DFT results

gaseous YI by PBE0-D3(BJ) => r(Y-I) between the central atom and the ligand 2.771 angstrom, q(Y) of the central atom, IAO 0.33 e, QTAIM atomic charge q(Y) at the central atom 0.68 e